DFT results

optB88-vdW gives the (101) surface of NbRu3Ge2 (space group P4/mmm) (8.6 Å film) a work function Φ of 4.6 eV.
r²SCAN+SOC gives the TaPd2Zn(110) surface (space group P4/mmm) (4.0 Å thick) a work function Φ of 4.4 eV.
r²SCAN+SOC predicts that the MoPt2-type WPt2(010) surface (7.9 Å thick) has a work function Φ of 5.2 eV.
PBEsol gives the (100) surface of BaIr2As2 (space group I4/mmm) (8.1 Å film) a work function Φ of 3.6 eV.
r²SCAN predicts that the BaMgAu2Al2(11-20) surface (space group P-3m1) (4.5 Å thick) has a work function Φ of 3.6 eV.
HSE06 gives the MgAgBi(110) surface (space group F-43m) (7.0 Å thick) a work function Φ of 4.1 eV.
r²SCAN gives a (110)-oriented film of CuAl5 (≈9-Å-thick layer, film plane {111} in the underlying cubic frame, outermost Al exchanged for Mg) a work function Φ of 3.8 eV.
r²SCAN predicts that the neutral point defect V_Hf (next to 3 Se and 3 Te) in a sheet of Hf2TiSe4Te2 (supercell of 27 atoms) (remark: doubtful) has a work function Φ of 5.6 eV.
r²SCAN predicts that a (100) film of Y2Pd2In (about 8 Å thick, with Cu for the outermost Pd) has a work function Φ of 3.3 eV.
PBEsol predicts that the Ti4Al5(110) surface (space group I4/mmm) (6.1 Å thick) has a work function Φ of 4.4 eV.
LDA gives the Ta2Co3Au2(0001) surface (space group R-3m) (19.9 Å thick) a work function Φ of 5.4 eV.
SOGGA predicts that the (110) surface of Mg5PdAg4 (space group P4/mmm) (9.2 Å film) has a work function Φ of 4.0 eV.
PBEsol gives the (110) surface of MgNi2H3 (space group Cmce) (9.9 Å film) a work function Φ of 4.1 eV.
r²SCAN predicts that the CuAuSn(100) surface (space group I4/mmm) (6.1 Å thick) (remark: doubtful: the k-mesh, or the interpolation on it, may be too coarse) has a work function Φ of 4.6 eV.
HSE06 predicts that a (110) film of TiNb (about 14 Å thick) has a work function Φ of 4.7 eV.
HSE06 predicts that the TiTaMo2(110) surface (space group P4mm) (6.7 Å thick) has a work function Φ of 4.8 eV.
r²SCAN+rVV10 gives the (010) surface of Sc2Ni2Zn (space group Immm) (5.1 Å film) a work function Φ of 3.9 eV.
HISS predicts that the Pt2ZnGe2(10-10) surface (space group P-3m1) (11.2 Å thick) has a work function Φ of 4.9 eV.
HSE06 predicts that the CaCu2In(001) surface (space group Pmma) (21.5 Å thick) has a work function Φ of 3.5 eV.
LDA gives the Nb4AgSnC2(11-20) surface (space group P-6m2) (7.9 Å thick) a work function Φ of 4.1 eV.
r²SCAN+D3(BJ) gives the (110) surface of RuRhAlSi (space group F-43m) (8.3 Å film) a work function Φ of 4.9 eV.
r²SCAN predicts that a (0001)-oriented film of Au2Ag3 (≈12-Å-thick layer, film plane {111} in the underlying cubic frame, outermost Ag exchanged for Li) (remark: doubtful) has a work function Φ of 3.6 eV.
r²SCAN+SOC predicts that the Sc3Ru2Au(110) surface (space group P4/mmm) (9.2 Å thick) has a work function Φ of 4.0 eV.
HSE06 gives a neutral vanadium-on-zirconium antisite defect in a sheet of Zr2VSe6 (supercell of 36 atoms) (remark: doubtful: the cells may be in different spin or electronic states, so their differences needn't come from the stated change) a work function Φ of 6.2 eV.